With HSE12s, we obtain for a Ga_B center in B1 La1 Ni4 (No. 191) (1 out of 6) a DOS within ~0.4 eV of E_F of 0.343 states/eV per atom.
Calculations on Ba3YHf2O9 (P-3m1) with LDA yield a DOS within ~0.4 eV of E_F of 0.666 states/eV per atom.
With r²SCAN, we obtain for an Ag_Hg center in Cd3 Hg1 Te4 (No. 38) (1 out of 4) a lattice parameter a of 4.627 Å, a b-axis lattice constant of 9.259 Å, a length of lattice vector c of 13.07 Å, an average nearest-neighbor distance at the 4-coordinate dopant site of 2.779 Å and a volumetric strain based on volume per atom of -0.905 %.
Calculations on a Ge1 Nb1(001) slab (No. 198) (7.6 Å slab) with r²SCAN yield a specific surface energy of 1.78 J/m^2.
Calculations on a Lu_Nb center (6-fold site) in B2 Nb3 (No. 127) (8.33% Lu-doped) with GGA-PBEsol yield a DOS within ~0.4 eV of E_F of 0.392 states/eV per atom.
With r²SCAN, we obtain for the (100) surface of YNbSi (I4/mmm) (7.9 Å film) a work function Φ of 3.52 eV.
Calculations on an Al2 Ga1 P1 Sb2(010) slab (No. 8) (10.5 Å slab) with HSE yield an IP of 5.39 eV.
Calculations on the (100) surface of Zr3Nb2N5 (C2/m) (18.4 Å film) with HISS yield a DOS within ~0.2 eV of E_F of 0.192 states/eV per atom.
Calculations on W2SO5 (P4mm) with r²SCAN (remark: doubtful) yield an average electron effective mass of 0.31 m_e.
With r2SCAN+rVV10, we obtain for K2PbMoWO8 (R3m) (remark: doubtful) an average electron effective mass of 1.69 m_e.
Calculations on a S_B center in tetragonal dichromium boride (1 out of 8) with HSE yield a substitution energy E_sub of 1.58 eV.
With HSE, we obtain for Pd3 Rh2 (No. 166) (remark: doubtful: it includes the strain energy of another functional's geometry) a formation enthalpy of 0.02 eV/atom.